Calculated properties

MnRhCoSi [F$\bar{4}$3m] ((001) plane strained biaxially by -2%) was studied in HSE06, where its density of states within about 0.2 eV of the Fermi level equals 0.209 states/eV per atom, its spin polarisation near the Fermi level equals 69.48 % and its largest spin moment on one atom equals 3.750 μB.

Within PBEsol+DMFT, Ti$_3$NiS$_6$ [R$\bar{3}$] is found to have a largest lasting moment of a d shell in the paramagnet of 0.314 μB, a largest instantaneous moment of a d shell of 1.503 μB and a mass enhancement of the quasiparticles of 1.454.

ordered W$_{0.75}$Mo$_{0.25}$O$_3$ [I4mm] (-1.2% strain applied along the [100] axis) was studied in r2SCAN, where its onset of strong absorption (10 per μm) equals 2.158 eV, its reflectance at 589 nm equals 23.89 %, its refractive index at 589 nm equals 2.832, its refractive index at 193 nm equals 1.469 and its extinction coefficient at 193 nm equals 0.959.

Within PBEsol, SrSn$_3$Ti$_4$O$_{12}$ [Amm2] (at a pressure of 8 GPa) is found to have a hole mass (harmonic mean over directions) of 0.533 m_e.

Within PBEsol, Ge$_6$SiO$_8$ [F$\bar{4}$3m] is found to have an electron effective mass of 0.56 electron masses.

MgSn2O3 [P3m1] was studied in r2SCAN, where its density equals 4.613 g/cm³, its mean distance to the nearest neighbour equals 2.095 Å, its lattice constant a equals 3.359 Å and its mean distance from the Sn site to its 4 nearest neighbours equals 2.456 Å.

Within r2SCAN+rVV10, Sc$_2$Al$_2$B$_3$N$_7$ [Imm2] is found to have a hole mass (harmonic mean over directions) of 1.432 m_e.

Within r2SCAN, Mn$_3$N [P6$_3$22] ((10$\bar{1}$0) plane strained biaxially by -1.6%) is found to have a largest spin moment on one atom of 3.158 μB, an energy relative to the unstrained cell of 5.947 meV/atom and a mean in-plane stress, positive in tension of -5.225 GPa.

CuGa$_4$AlTe$_8$ [P$\bar{4}$2m] (+1.5% strain applied along the [001] axis) was studied in PBEsol, where its median energy of the optical transitions equals 3.096 eV, its energy relative to the unstrained cell equals 0.758 meV/atom and its uniaxial stress, positive in tension equals 0.574 GPa.

Within r2SCAN, CrCoFe$_6$ [I4/mmm] (remark: doubtful) is found to have a bulk modulus of 155 GPa.

Sr$_3$MnN$_3$ [P6$_3$/m] ((0001) plane strained biaxially by -0.5%) was studied in r2SCAN, where its strain normal to the (0001) plane equals 0.328 %.

HfV2C2 [R-3m] was studied in PBEsol+DMFT, where its largest lasting moment of a d shell in the paramagnet equals 0.120 μB, its largest instantaneous moment of a d shell equals 1.750 μB and its mass enhancement of the quasiparticles equals 1.187.

Within HISS, La3NbO7 [Pnma] (-1.2% biaxial strain in the (100) plane) (remark: doubtful) is found to have an electron effective mass of 1.74 electron masses.

TlInO$_2$ [Ima2] was studied in r2SCANh, where its calculated band gap equals 2.70 eV.

Within PBEsol+D3, CsClF [I4/mmm] (remark: doubtful) is found to have a hole mass (harmonic mean over directions) of 4.259 m_e.

HfScCu2Si2 [P21/m] was studied in SG4 (remark: doubtful: it includes the strain energy of another functional's geometry), where its formation energy equals -0.72 eV per atom.

ordered PtS$_{0.5}$Se$_{0.5}$ [P$\bar{4}$m2] was studied in GAM (remark: doubtful: the gap is so narrow that the bands may be crossed or inverted), where its calculated smallest direct gap equals 0.114 eV.

WGa$_{12}$ [Im$\bar{3}$] was studied in PET-OMat-S (machine-learned potential), where its bulk modulus equals 51 GPa.

Within LDA, UCdO4 [R-3m] is found to have an electron effective mass of 3.98 electron masses.

ZrFeC2 [P4/nmm] was studied in HSE03, where its calculated band gap equals 0.00 eV.

Within MS-PBEl, Pb$_3$Ge$_2$O$_7$ [R$\bar{3}$c] is found to have a calculated band gap of 2.57 eV.

TeO$_2$Cl$_2$ [P4/mmm] was studied in rev-vdW-DF2 (remark: doubtful: two programs disagree under rev-vdW-DF2), where its density of states within about 0.2 eV of the Fermi level equals 0.209 states/eV per atom.

Within r2SCAN, YLuC$_3$N$_6$ [Cm] is found to have an electron effective mass of 0.79 electron masses.

CaPb2Te3 [Immm] (-0.5% uniaxial strain along [010]) was studied in BLYP, where its hole mass (harmonic mean over directions) equals 0.178 m_e.